Simulation summary

r2SCAN predicts that GaCr$_{4}$C$_{2}$As in P$\bar{6}$m2, hexagonal has a mean imaginary part of the interband dielectric function from 800 to 2500 nm of 28. r2SCAN gives the scandium hafnium nitride ScHf$_{3}$N$_{4}$ in Pm$\bar{3}$m, cubic a mean imaginary part of the interband dielectric function from 800 to 2500 nm of 3.8. r2SCAN gives Ag$_{4}$Au$_{3}$Zn$_{4}$ intermetallic in Imm2, orthorhombic a mean imaginary part of the interband dielectric function from 800 to 2500 nm of 34. r2SCAN gives CaTiIr$_{2}$ intermetallic in P4/mmm, tetragonal a mean imaginary part of the interband dielectric function from 800 to 2500 nm of 22.